Computed values

Q: What does r2SCAN give for HgGeN2 [Pna21]?
A: The bulk modulus is 157 GPa.

Task: estimate the LDA result for orthorhombic Hf2CuGe4 [Cmcm, no. 63].
Answer: bulk modulus 138 GPa

Q: What does r2SCAN give for orthorhombic Y3Ga3Si [Imm2, no. 44]?
A: The bulk modulus is 80 GPa.

Q: What does r2SCAN give for monoclinic Cu2TiSe3 [C2/m, no. 12]?
A: The bulk modulus is 55 GPa.